Calculated properties

At the ωB97M-V/SMD//B3LYP-D4 level, Si–Si bond scission in SiF₃-SiH₃ (Si cluster model) by aqueous F⁻ in the presence of NH₄⁺ (with 3 extra water molecules treated explicitly, 1 mol L⁻¹ preassembled etchant, via an associative pathway) (remark: this method missed its lab check; in ωB97M-V/SMD it lies below a neighboring minimum, so is no barrier from that side) shows a relative Gibbs energy of TS4 (2 H transfers, 25 °C, separated reactants taken as zero) of 35.7 kJ/mol.
According to PBE0-D3(BJ)/SMD//B3LYP-D4, the aqueous cleavage of the Si-N bond of Si(OH)3-NHSi(NH2)3 (a cluster model of silicon nitride) by water (helped by H3PO4) (3 further explicit waters, etchant at 1 mol/L, associative path) (remark: this method missed its lab check) has a Gibbs free energy of TS4 (Si–N cleavage and H transfer) relative to the separated reactants at 25 °C of 16.5 kJ/mol and a relative Gibbs energy of the post-reaction complex (25 °C, separated reactants as zero) of -52.4 kJ/mol.